GaRbH4 (F-43m, no. 216), biaxially strained by +0.5% in the (111) plane | DFT (r2SCAN) (remark: without LO-TO splitting) | highest zone-center phonon 1867 cm⁻¹